Calculated properties

VWCr2 [Fm-3m], (110) surface, 8.3 Å film by r²SCAN+rVV10 → E_vac − E_F 4.96 eV
PdCu2In [#123], neutral missing In atom, 32-atom supercell by r2SCAN meta-GGA → electronic density of states near the Fermi level (within about 0.4 eV) 0.321 states/eV per atom
wolframite-type InVO4 [P2/c], Ni substituting for In, 1 in 4 by DD-r²SCANH (remark: doubtful) → theoretical largest eigenvalue gap in the neighborhood of the Fermi level 1.568 eV
Ti4Cu3O12 [Im-3], neutral Cu vacancy, 38-atom cell by HSE06 hybrid DFT → electronic density of states near the Fermi level (within about 0.4 eV) 0.387 states/eV per atom
Y2Co3ZnGe4 [C222], Sc substituting for Y, 1 in 6 by r2SCAN meta-GGA → lattice parameter a 5.714 Å, lattice constant b 5.711 Å, c-axis lattice parameter 9.871 Å, mean dopant–neighbour distance over the 17 closest atoms 3.137 Å, atomic volume change ΔΩ/Ω_0 -0.995 %
SiGe2N4 [#11], (010) surface, d_slab = 4.5 Å by PET-OMat-S (machine-learned potential) → surface energy σ 2.23 J/m2
Ti4VMo [#38] by HSE06 hybrid DFT (remark: doubtful: the cell and its end members may not have kept one structure) → energy of mixing ΔE_mix (reference states: V5Mo and Ti5Mo, both in space group Cmmm) 90.44 meV per atom
Zr4AuGe [P4/mcc], (101) surface, 8.4 Å film by DFT (PBEsol) → electronic density of states near the Fermi level (within about 0.2 eV) 1.066 states/eV per atom
ScZr2Au6 [#12], (100) surface, d_slab = 4.3 Å by HSE12s → electronic density of states near the Fermi level (within about 0.2 eV) 0.580 states/eV per atom
Ta2NbRu3 [P4/mmm], Mn substituting for Nb, 1 in 4 by r2SCAN meta-GGA → lattice parameter a 3.060 Å, c-axis lattice parameter 10.03 Å, mean dopant–neighbour distance over the 14 closest atoms 2.917 Å, atomic volume change ΔΩ/Ω_0 -1.772 %
D019 Ni3In, Pt at the Ni position, substitution level 1/18 by MS1 (remark: doubtful: it includes the strain energy of another functional's geometry) → ΔE_sub -0.59 eV
Mg4YPt2 [#136] by HSE06 hybrid DFT → electronic density of states near the Fermi level (within about 0.4 eV) 0.430 states/eV per atom
Ba4Pd3 [#220], Li at the Pd position, substitution level 1/12 by r2SCAN meta-GGA → electronic density of states near the Fermi level (within about 0.4 eV) 0.571 states/eV per atom
Ti6Ta2Mo [#147], neutral antisite Ti on the Ta sublattice, 27-atom supercell by r²SCAN+SOC → electronic density of states near the Fermi level (within about 0.4 eV) 1.043 states/eV per atom
Ta3Nb2 [I4/mmm], Hf substituting for Ta (next to 4 Nb and 4 Ta), 1 in 15 by r²SCAN+D3(BJ)-ATM → electronic density of states near the Fermi level (within about 0.4 eV) 1.325 states/eV per atom
BaCu2Se2 [Pnma] by MACE-MPA-0 (machine-learned potential) → ΔH_f -0.89 eV/atom
HfNiCuIn [#164], neutral antisite Hf on the Cu sublattice, relative to the pure elements, supercell of 32 atoms by TM (remark: doubtful: it includes the strain energy of another functional's geometry) → ΔE_f 2.01 eV
Li2MgSnSe2S2 [#7] by r2SCAN meta-GGA → effective mass of electrons 0.41 m0
Rb2TcF6 [#164], neutral Li at an interstitial site, relative to the pure elements, supercell of 27 atoms by PET-OMAD-S (machine-learned potential) → ΔE_f -2.05 eV
Y3Au2Zn, (110) film, about 13 Å thick, with Ag for the outermost Au by HSE06 hybrid DFT → theoretical electronic band gap 0.00 eV
CaMg2Co9 [#166], neutral antisite Mg on the Co sublattice (site 2 of 3), 36-atom supercell by r2SCAN meta-GGA → electronic density of states near the Fermi level (within about 0.4 eV) 0.771 states/eV per atom, spin polarization ratio near the Fermi energy -62.47 %, total magnetic moment per cell 41.73 Bohr magnetons, largest local spin magnetic moment μ_spin 1.887 Bohr magnetons
ScCrS3 [#148] by DFT (PBEsol) → largest local spin magnetic moment μ_spin 2.675 Bohr magnetons
CaHf4S8 [R-3m], Zr substituting for Hf (site 1 of 2), 1 in 8 by MACE-MPA-0 (machine-learned potential) → ΔE_sub -0.06 eV
TaWCo3Ni3 [#38] by r²SCAN+rVV10 → electronic density of states near the Fermi level (within about 0.4 eV) 0.673 states/eV per atom